formula  case  theory  remark  result
Cu at an interstitial site near the interface between (001)-oriented silicon and its SiO2 overlayer in model 2  2.7 Å into the Si from interface 1, bonded to 1 O + 6 Si at charge +1, bonded to 1 O + 1 Si at charge -1  r²SCAN  one site in one model; includes a wider rearrangement of the stack; its depth differs with its charge  effective correlation energy U (charge 0) -0.41 eV
interstitial C near the SiO2/4H-SiC interfaces on both polar faces (model 3)  0.6 Å deep in amorphous SiO2 (interface 2, C-face 4H-SiC(000-1)/SiO2), Q = +2: 1 C, 1 O, Q = -2: 1 C, 1 H, 1 O, 1 Si  HISS  one site in one model; includes a wider rearrangement of the stack; the defect moves or rebonds away from this site; the same calculation in HSE06 missed its lab check  effective correlation energy U (charge 0) 3.36 eV; effective correlation energy U (charge -1) -0.32 eV
interstitial O near the a-HfO2/a-SiO2 interface  d = 1.0 Å from interface 2 (a-HfO2 side), Hf_2O_1 neighbour shell at q = +2, Hf_2Si_1 at q = -2  HSE  one site in one model; the defect moves or rebonds away from this site; this method missed its lab check  effective correlation energy U (charge +1) -1.10 eV; effective correlation energy U (charge 0) 2.11 eV